Calculated properties

beta-potassium chromate
functional: DFT (LDA)
remark: the highest of several in any direction
LO(Γ) frequency: 996 cm-1